First-principles data

formula & space group & system & functional & remark & result \\
\hline
ordered Hf$_{0.5}$Zr$_{0.5}$O$_{2}$ & Pc & O$_{i}$–O$_{i}$ complex, polar orthorhombic phase, Hf and Zr in alternate (001) planes, charge +1, spin 1/2, about C1 symmetry, nucleus: Zr with 7 O at 2.04 to 2.25 Å, 2.18 Å from the atom with the most spin & r2SCAN on HSE06 geometries & this charge is never the stable one; the isotropic part lacks core polarization; in a test radical the isotropic part was over 25% off the all-electron value & axial hyperfine parameter b of ⁹¹Zr (defined by A∥ = a + 2b) -0.56 MHz \\
N-doped amorphous In-Ga-O (one N_O, In:Ga = 2:1) & - & O site with d(O–Ga) = 1.83 Å and d(O–In) = 2.03, 2.11 Å in the defect-free cell, ε$_{F}$ at CBM, μ = ½E(N$_{2}$) and ½E(O$_{2}$) & r2SCAN & a learned potential made the glass; not checked against measurements, and a related check on crystals missed; one site in one model & E$_{f}$ (q = +1) 5.30 eV; E$_{f}$ (q = -1) 4.54 eV \\
hydroxylated (-111) face of monoclinic-phase HfO$_{2}$ bearing 2.3 terminal and 2.3 bridging OH groups per square nanometer & - & C atom (in C12H15HfO; bonded to H, 2 C and Hf; one of 8 alike) of the adsorbed product of the step O-Hf(MeCp)2(OMe)* + H2O → O-Hf(MeCp)2(OH)* + MeOH (earlier: Hf(MeCp)2Me(OMe) binds at O-H and loses Me as CH4), adsorbed at a surface density of 0.76 × 10¹⁴ per cm² & r2SCAN on r2SCAN+rVV10 geometries & the product may have lower forms & ground-state q$_{Bader}$(C) -0.09 e; Bader atomic charge q(C) in the core-hole final state, hole charge counted -1.29 e; adsorbate Bader electron gain in the core-hole state (overstates charge transfer) 0.15; peak-to-peak variation of the initial-state carbon 1s shift among like atoms 0.45 eV \\
gaseous In(vinyl) & - & name: vinylindium & ωB97M-V without VV10//ωB97X-D3(BJ) & not checked against measurements & isotropic static electronic polarizability 11.1 Å³ \\
Si$_{0.5}$Ge$_{0.5}$(100)-(2×1) with the dangling bond of each dimer atom saturated by one H & - & reaction aniline → NHPh* + H* (by N-H scission, opening one of the surface's Si-Ge bonds), in-plane cell area 1.22 nm² & r2SCAN+rVV10 & this method missed its lab check on barriers; one random arrangement of the alloy & activation barrier from the adsorbed state 0.90 eV; transition-state energy relative to the separated reactants 0.50 eV \\
AlOCl → AlO + Cl (gas phase) & - & - & ωB97M-V//ωB97X-D3(BJ) & not checked against measurements & BDE at 0 K 4.37 eV \\
one N atom replacing one O atom in a-InGaZnO$_{4}$ cooled at a rate of 3 K ps⁻¹ & - & charge +1, as N bonded to an O, with O bonded to In at 2.20 Å, In at 2.21 Å, Ga at 2.31 Å, and N bonded to Ga at 1.87 Å, Ga at 1.92 Å & r2SCAN & a learned potential made the glass & interatomic distance of the O–N bond 1.543 Å; highest harmonic vibrational frequency of the defect atoms (host fixed) 789 cm⁻¹; Bader charge of that O -0.94 e; Bader charge of that N -0.91 e \\
Pca2₁ HfO$_{2}$ with Ga on 12.5% and Nb on 12.5% of the cation sites & - & zero pressure, one Hf$_{24}$Ga$_{4}$Nb$_{4}$O$_{64}$ SQS & PBEsol & not checked against measurements & direction-averaged optical permittivity 5.35 \\